r²SCANh predicts that Al1 Cu1 Te4 Zn2 (I4̄2m) has a V/N of 27.9 A^3/atom.